DFT results

Q: What does DFT (r2SCAN) give for the potassium aurate (0 1 0) surface (Pmmm, #47) (remark: may be polar)?
A: The surface energy is 1.0 J/m².

Q: What does DFT (r2SCAN) give for MnFeGe (P-3m1, #164)?
A: The density is 7.74 g/cm³, the energy above competing phases is 97 meV/atom, the cohesive energy is 3.98 eV/atom and the states at Fermi level is 0.57 per eV per atom.

Q: What does hybrid DFT (HSE06) give for Bi2ZnO5 (Pbca)?
A: The calculated band gap is 1.4 eV.

Q: What does DFT (r2SCAN) give for FeIr4Al5 (P4/mmm)?
A: The shear modulus is 147 GPa and the Young's modulus is 367 GPa.

Q: What does r2SCAN+rVV10 give for NaC2H3N4·2H2O (P-1, #2)?
A: The formation energy is -0.6 eV per atom.

Q: What does hybrid DFT (HSE06) give for NaLiS (P4/nmm, #129)?
A: The calculated least direct gap is 4.21 eV.

Q: What does spin-polarised G0W0@HSE06 (with r2SCAN+U's spin-orbit coupling added) give for MnRh2O4 (Fd-3m)?
A: The splitting of the conduction edge between the spins by G0W0 from HSE06 with spin-orbit coupling is 0.00 eV, the band gap by G0W0 from HSE06 with spin-orbit coupling is 3.15 eV and the margin from the conduction edge up to the lowest empty d level by G0W0 from HSE06 with spin-orbit coupling is 0.00 eV.

Q: What does DFT (r2SCAN) give for CaScAs (I4/mmm, #139)?
A: The density is 3.71 g/cm³, the energy above competing phases is 14 meV/atom and the states at Fermi level is 0.47 per eV per atom.

Task: estimate the DFT (PBEsol) result for ordered Hf0.75Ti0.25N (R-3m, #166).
Answer: shear modulus 176 GPa and Young's modulus 437 GPa

Q: What does DFT (r2SCAN) give for VFe3Si2 (C2/m, #12)?
A: The shear modulus is 148 GPa and the Young's modulus is 367 GPa.

Q: What does DFT (r2SCAN) give for Fe5GeB2 (I4/mcm, #140)?
A: The shear modulus is 114 GPa and the Young's modulus is 287 GPa.

Task: estimate the DFT (r2SCAN) result for Sr3CuRhO6 (C2/c).
Answer: volume 14 Å³ per atom

Task: estimate the DFT (r2SCAN) result for the Ti5NbC6 (1 0 -1) surface (C2/m, #12).
Answer: surface energy 1.7 J/m²

Q: What does DFT (r2SCAN) give for L21 Fe2TiAl?
A: The volume is 12 Å³ per atom.

Q: What does DFT (r2SCAN) give for the CaIr3Si2 (1 0 1) surface (Imma, #74)?
A: The surface energy is 1.8 J/m².

Task: estimate the rev-vdW-DF2 result for Bi3SeS2 (P-3m1, #164).
Answer: formation energy -0.3 eV per atom